Computed values

La4Ir in I41/amd, (103) surface plane | PBEsol | work function: 2.6 eV
In4BiTe2 in I41/amd | HSE06 | computed band gap: 0.0 eV